[revTPSS] ZnLaPtAu (space group #160), at the lattice parameters of MgLaPtAu: theoretical band gap = 0.00 eV